DFT results

## CdMgC3 [P2/m, No. 10], (1+1) SL
r2SCAN results
mean distance from Mg to its 6 nearest neighbours: 2.492 Å
mean distance from Cd to its 6 nearest neighbours: 2.497 Å